Task: estimate the r2SCAN on HSE06 geometries result for the scandium-hydrogen pair (Sc_Al–H_i) in AlN (charge 0, spin 1/2, about Cs symmetry, nucleus: N with 4 Al at 1.88 to 1.91 Å, 2.33 Å from the atom with the most spin) (remark: this charge is never the stable one).
Answer: ¹⁴N NQCC 0.08 MHz and net spin within the atom's Voronoi cell 0.056 electrons